DFT results

compound & symmetry & functional & remark & AgCl–KCl mixing energy (Fm-3m endmembers as reference) [meV atom⁻¹] \\
\hline
K₃AgCl₄ & Pm-3m, no. 221 & DFT (PBE) & doubtful: the cell and its end members may not have kept one structure & 47.42 \\
potassium dichloroargentate (KAgCl₂) & P4/mmm, no. 123 & r2SCAN meta-GGA & doubtful: it includes the strain energy of another functional's geometry & 78.40 \\